First-principles data

Hf8Pd [I4/mmm] by PBEsol → density of states within about 0.2 eV of the Fermi energy 1.164 states/eV per atom, C11 176.0 GPa, C12 76.12 GPa, C13 99.77 GPa, C33 139.4 GPa, C44 63.04 GPa
Ti2Nb4N3 [Cm] by PET-OMAD-S (machine-learned potential) → Hill-averaged shear modulus GH 104.6 GPa, Hill Young's modulus EH 270.3 GPa, Poisson's ratio (Hill) 0.293, vL (polycrystal) 6.966 km s⁻¹, aggregate shear-wave velocity VS 3.772 km s⁻¹, Debye temperature from elastic constants 535.9 K
Y3Ga2InN6 [C2/m] by r2SCAN → wavenumber of the lowest-lying optical phonon at the Brillouin zone centre (negative if imaginary) -310.4 cm-1
Fr2NaBiH2F4 [I4/mmm] by HSE06 → C13 16.95 GPa, C33 32.89 GPa, C44 15.23 GPa, Poisson's ratio (Hill) 0.265, vL (polycrystal) 2.699 km s⁻¹, aggregate shear-wave velocity VS 1.526 km s⁻¹
ZnSe [P3m1], +3% biaxial strain in the (0001) plane, other dimensions held by Stillinger-Weber (force field) → strain energy Es 19.52 meV/atom, average of the two in-plane principal stresses (tension taken as positive) 4.527 GPa
Ni2AgCuIn2 [P3m1], ε_biax = -1% in the (11-20) plane by PBEsol → density of states within about 0.2 eV of the Fermi energy 0.468 states/eV per atom, strain energy Es 1.674 meV/atom, average of the two in-plane principal stresses (tension taken as positive) -1.994 GPa
La2Sc3In2N7 [R3m] by r2SCAN → direction-averaged hole mass mh (harmonic mean) 0.774 m₀
Ag3In3Te5Se [Cm] by PBEsol → vL (polycrystal) 3.497 km s⁻¹, aggregate shear-wave velocity VS 1.724 km s⁻¹, Debye temperature from elastic constants 196.2 K